Co5Ni3 (space group Cmmm, no. 65); r2SCAN; shear modulus μ 73 GPa; elastic modulus (E) 197 GPa
Nb2O3 (space group C2/c, no. 15); r2SCAN; shear modulus μ 114 GPa; elastic modulus (E) 294 GPa